compound & system & functional & remark & ¹⁷O quadrupole coupling C_Q (eQV_zz/h) [MHz] & quadrupole asymmetry parameter η \\
\hline
amorphous InGaZnO4 of low density (5.53 g/cm³) & O atom (bonded to 2 Ga and 1 Zn; 3.27 Å from the defect) at an O vacancy (charge +2; the missing O was bonded to 1 In and 2 Ga; nearest metals In at 2.1 Å, Ga at 2.6 Å, Ga at 2.6 Å, In at 3.3 Å and Zn at 3.4 Å) & r2SCAN & such values missed their lab check; a learned potential made the glass & 6.06 & 0.14 \\